DFT results

Si-I, vanadium interstitial, charge +2, spin 3/2, about Td symmetry, nucleus: Si with 4 Si at 2.36 to 2.42 Å and 1 V at 2.76 Å, 2.76 Å from the atom with the most spin, mean of 6 alike; DD-PBE0 on HSE06 geometries (remark: the isotropic part lacks core polarization); isotropic hyperfine constant a(²⁹Si) 0.01 MHz; axial spin-dipolar term b of the ²⁹Si A-tensor (A∥ = a_iso + 2b) -3.25 MHz